PBEsol gives Ruddlesden–Popper Sr3Ti2O7 [I4/mmm] (biaxial ε∥ = -3%, (110) plane) a direction-averaged hole mass mh (harmonic mean) of 1.358 m_e, a strain energy of 24.67 meV/atom and an average in-plane normal stress (+ tensile, − compressive) of -10.59 GPa.
LDA gives Li7NbO6 [R3] (+2% biaxial strain in the (11-20) plane) a direction-averaged hole mass mh (harmonic mean) of 1.213 m_e, a strain energy of 4.318 meV/atom and an average in-plane normal stress (+ tensile, − compressive) of 3.730 GPa.
r2SCAN predicts that ZnAl2O4 spinel [Fd-3m] (+3% shear strain between [001] and [110]) has a direction-averaged hole mass mh (harmonic mean) of 0.942 m_e, a strain energy of 3.996 meV/atom and a shearing stress of 4.507 GPa.
AK13 predicts that tetragonal strontium lead tungsten selenide (SrPbW2Se8) [I-4] has a direction-averaged hole mass mh (harmonic mean) of 1.287 m_e.